With PBEsol on rescaled RPBE geometries, we obtain for vacancy-trapped sulfur in Ni (space group Fm-3m) (ferromagnetic, S with 12 Ni neighbors) (remark: not checked against measurements) a vacancy trapping energy of interstitial sulfur neglecting zero-point energy (positive when trapping is favorable) of 3.26 eV and a ZPE-corrected binding energy Eb between interstitial S and the vacancy (RPBE ZPE, positive when binding is favourable) of 3.32 eV.

With harmonic transition-state theory on RPBE//rev-vdW-DF2, we obtain for the elementary step Si2H6* → 2 SiH3* on a Mo3Si(110) slab with Si termination and 3.0 CO/nm² precoverage (1.35 nm² surface supercell) a common logarithm of the rate constant of the back reaction in s⁻¹ per site, at 300 °C and unit coverages of 4.8 and a log₁₀ of the reaction probability per gas-surface collision at 300 °C, without blocking by the layer of -0.4.

Calculations on the band of the bend of GeH bonded to three Si (4 modes per cell) at the reacting site before the step H* + H* → H2(g) (at two neighbouring top atoms (Ge-H and Ge-H)) on H/Si(111) (1.2 nm² supercell) with r²SCAN+rVV10 (remark: not checked against measurements) yield an infrared intensity I⊥ (per cell, field perpendicular to the surface plane) of 0.0 km/mol.

Calculations on the reaction Sn-O + NH3 → Sn-NH2 + H-O of one molecule with one Sn-O bond in amorphous SnO2 network (mean value for 3 representative bonds) with r²SCAN+rVV10 (remark: barely checked against measurements; a learned potential made the glass; probably about 0.2 eV too low, to judge by coupled cluster on molecules; the search is unsure in glasses with a metal; at some sites the attacked bond doesn't fully break; at some sites it includes a lasting rearrangement of the glass) yield an ETS (vs. free gas + empty glass) of 2.75 eV.

Calculations on an O atom (bonded to 3 Al at 1.78 to 1.84 Å; 4.8 Å into the amorphous Al2O3 from the electrode's outer plane) in a stack of metal-insulator-metal structure with Pt(111) electrodes and an amorphous Al2O3 dielectric with PBEsol ΔSCF on r²SCAN geometries (remark: atoms' shifts narrowly missed their lab check; one small model of the interface; the oxide's binding energies are probably too high) yield an O 1s XPS peak position in binding energy (EF = 0, calibrated to one measured peak) of 530.86 eV.

With r²SCAN, we obtain for an O atom (bonded to 4 In at 2.15 to 2.28 Å) in amorphous form of In2O3 (non-defective cell, melt-quench realization 6) (remark: such values missed their lab check; a learned potential made the glass) an oxygen-17 quadrupolar coupling C_Q of 2.25 MHz and a quadrupole asymmetry parameter η of 0.85.

Calculations on palladium diffusion by exchange with a vacancy in CMo2 (space group Pbcn) (substituting for Mo, with an Mo vacancy partner, cell setting a < c < b) with r²SCAN yield a Bader atomic charge of palladium in the transition-state configuration of -0.09 e, a Pd magnetic moment at the saddle point of 0 μB, a relaxation volume ΔV_rel at the transition state of -1.7 Å3 and a d_min(Pd-C) at the TS of 2.12 Å.

Calculations on a surface Hf atom (bonded to 5 O, and to Cl of the adsorbate; 0.8 Å below the adsorbate-free surface's top heavy atom; one of 2 alike) beside reacted SiCl4 (split into Cl3Si (on Hf and O) and Cl (on Hf)) on bare monoclinic-phase HfO2 (001) substrate (adsorbate coverage of 0.95 per nm²) with HSE06 ΔSCF on r²SCAN+rVV10 geometries (remark: its lab check passed, but had no case like this; the surface is metastable, as it has a lower form; includes a rearrangement of the slab; other products may be lower; less sure for a transition metal in a compound) yield a XPS chemical shift of Hf 4f7/2 from the substrate component of -0.18 eV.

Calculations on wurtzite AlN with Mg on 16.7% of the cation sites and Zr on 16.7% of the cation sites ((0001) film at 0% biaxial strain, one quasi-random Al32Mg8Zr8N48 cell, uniform polarization reversal through the layered hexagonal structure) with LDA (remark: the same calculation in r2SCAN+rVV10 missed its lab check; real films switch at far lower fields) yield an intrinsic switching field from the maximum slope of the energy path, forward of 21.8 MV/cm and a backward-switching intrinsic Ec, from the steepest gradient of the energy–polarization path of 21.0 MV/cm.

With ωB97X-D3(BJ), we obtain for the gas-phase ligand exchange Cu(acac)2 + Si2H6 → CuH(acac) + CH3C(O)CHC(CH3)OSiH2SiH3 (acac: acetylacetonate) a Cu-H bond length in the first product (bond formed by the reaction) of 1.50 Å, a Mayer bond order (MBO) of the newly formed Cu–H bond in the first product of 0.94, a Hirshfeld partial charge on the Cu atom of the first product of 0.52 e, a r_Si–O (new bond in product 2) of 1.70 Å, a Mayer bond order of the new Si-O bond in the second product of 1.09 and a net charge on the second product's reaction-site silicon from Hirshfeld population analysis of 0.28 e.

With GGA-PBEsol, we obtain for the band of the bend of SiH bonded to three Si (2 modes per cell) at the reacting site after the step PH3(g) → PH2* + H* (at the two atoms of one dimer (bare Si and bare Si)) on clean Si0.75Ge0.25(001)-2×1 (2.4 nm² cell) (remark: not checked against measurements; the product may have lower forms; rough, from few k-points) an in-plane infrared intensity Ix + Iy per cell of 830 km/mol.

With ωB97M-V//ωB97X-D3(BJ), we obtain for TiCl4(tetrahydrofuran) → TiCl4 + tetrahydrofuran, isolated molecules (thf: tetrahydrofuran) (remark: not checked against measurements) a bond dissociation energy (BDE) at 0 K of 0.61 eV.

Calculations on P at a vacancy trap on the Si sublattice of SiTi (space group Pnma) (2 Si and 7 Ti around the P atom, energy to form the vacancy counted, P2 gas as the P source, removed Si placed in a pure Si reservoir) with r²SCAN (remark: not checked against measurements) yield a heat of solution without zero-point correction of -1.46 eV and an E_sol (with ZPE) of -1.42 eV.

With HSE06 on r²SCAN geometries, we obtain for a Zn atom (bonded to 4 O; 2.85 Å from the defect) at interstitial H (charge +1; as a hydroxyl; nearest metals Zn at 2.3 Å, Zn at 2.3 Å, Zn at 2.6 Å, Zn at 2.9 Å and In at 3.0 Å) in indium zinc oxide (amorphous, 1 In per 1 Zn) (remark: such values missed their lab check; a learned potential made the glass; the sign means little, as η is near 1) a ⁶⁷Zn NMR quadrupolar coupling parameter C_Q of 21.6 MHz.

Calculations on gas-phase ligand exchange between RhF6 and SiCl4 to form RhClF5 and SiCl3F with ωB97X-D3(BJ) yield a transition-state entropy at 298 K and 1 bar (relative to the separated reactants, quartet path, step 1 of 2) of -147.5 J/(mol K) and a zero-point contribution to the transition-state enthalpy (relative to the separated reactants, quartet path, step 1 of 2) of 1.2 kJ/mol.

With optB88-vdW//rev-vdW-DF2, we obtain for Al(CH3)F(ads) on Rh(100) (remark: the same calculation in rev-vdW-DF2 missed its lab check) a formation energy referenced to solid Al and gas-phase CH4, HF and H2 of -2.77 eV.